| crystal | experimental value | method | remark | result |
|---|---|---|---|---|
| crystalline W3Mo on an a-Al2O3 substrate | - | r²SCAN with HSE06 band edges | a learned potential made the glass; doubtful | p-type barrier height 3.93 eV |
| amorphous Si0.6Ti0.4O2 on 4H-SiC | - | r²SCAN with hybrid band edges | a learned potential made the glass | ΔE_v (4H-SiC relative to Si0.6Ti0.4O2) 2.84 eV |
| crystalline Nb3Re on amorphous HfO2 | - | r²SCAN with HSE06 band edges | a learned potential made the glass; doubtful | p-type barrier height 4.122 eV |
| largely disordered AlBe on an a-ZrO2 substrate, with 7 O/nm² at the interface | - | r²SCAN with HSE06 band edges | a learned potential made the glass; doubtful | p-type barrier height 4.402 eV |
| a-Ba0.7B0.3O1.15/4H-SiC | - | r²SCAN with hybrid band edges | a learned potential made the glass | ΔE_v (4H-SiC relative to Ba0.7B0.3O1.15) 1.908 eV |
| largely disordered AuCd on amorphous HfO2 with 2 O/nm² between them | - | r²SCAN with HSE06 band edges | a learned potential made the glass; doubtful | p-type barrier height 3.303 eV |
| a-P0.7Al0.3O2.2/GaN | - | r²SCAN with hybrid band edges | a learned potential made the glass | ΔE_v (GaN relative to P0.7Al0.3O2.2) 1.409 eV |
| crystalline Nb3Pt on an a-HfSiO4 substrate, with 4.5 O/nm² at the interface | - | r²SCAN with HSE06 band edges | a learned potential made the glass; doubtful | p-type barrier height 4.335 eV |
| crystalline Ta3Al on amorphous Al2O3 with 4.5 O/nm² between them | - | r²SCAN with HSE06 band edges | a learned potential made the glass; doubtful | p-type barrier height 4.59 eV |
| GeO2 on Ge(111) | the interface of Ge with GeO2: valence band offset 3.8 eV (Ge's edge is the higher) | r²SCAN with HSE06 band edges | a learned potential made the glass; this method missed its lab check | ΔE_v (Ge relative to GeO2) 3.33 eV; IPE barrier Φ_e 1.46 eV |
| NbTa on amorphous SiO2 | - | r²SCAN with HSE06 band edges | a learned potential made the glass; doubtful | p-type barrier height 5.205 eV |
| RuSc on an a-HfSiO4 substrate | - | r²SCAN with HSE06 band edges | a learned potential made the glass; doubtful | p-type barrier height 4.828 eV |
| Pt3Al on an a-Al2O3 substrate | - | r²SCAN with HSE06 band edges | a learned potential made the glass; doubtful | p-type barrier height 3.373 eV |
| a-Hf2Sc2O7/GaN | - | r²SCAN with hybrid band edges | a learned potential made the glass | ΔE_v (GaN relative to Hf2Sc2O7) 1.027 eV |
| amorphous Ga0.8Sr0.2O1.4 on GaN | - | r²SCAN with hybrid band edges | a learned potential made the glass | ΔE_v (GaN relative to Ga0.8Sr0.2O1.4) 1.276 eV |
| largely disordered BaZr on an a-ZrO2 substrate | - | r²SCAN with HSE06 band edges | a learned potential made the glass; doubtful | p-type barrier height 4.388 eV |
| a-AlPO4/GaN | - | r²SCAN with hybrid band edges | a learned potential made the glass | ΔE_v (GaN relative to AlPO4) 1.833 eV |
| a-Hf0.8Y0.2O1.38N0.35/GaN | - | r²SCAN with hybrid band edges | a learned potential made the glass | ΔE_v (GaN relative to Hf0.8Y0.2O1.38N0.35) 0.176 eV |
| crystalline Ag3Ti on an a-HfSiO4 substrate, with 2 O/nm² at the interface | - | r²SCAN with HSE06 band edges | a learned potential made the glass; doubtful | p-type barrier height 4.265 eV |
| a-Si0.8Al0.2O0.76N0.76/4H-SiC | - | r²SCAN with hybrid band edges | a learned potential made the glass | ΔE_v (4H-SiC relative to Si0.8Al0.2O0.76N0.76) 1.038 eV |
| a-La0.5Sc0.5O1.29N0.14/GaN | - | r²SCAN with hybrid band edges | a learned potential made the glass | ΔE_v (GaN relative to La0.5Sc0.5O1.29N0.14) -0.377 eV |
| Ta3Cr on amorphous Al2O3 | - | r²SCAN with HSE06 band edges | a learned potential made the glass; doubtful | p-type barrier height 4.618 eV |
| amorphous Ho0.6Al0.4O1.5 on GaN | - | r²SCAN with hybrid band edges | a learned potential made the glass; 4f levels left out | ΔE_v (GaN relative to Ho0.6Al0.4O1.5) 1.167 eV |
| Pt3Nb on an a-Al2O3 substrate | - | r²SCAN with HSE06 band edges | a learned potential made the glass; doubtful | p-type barrier height 3.466 eV |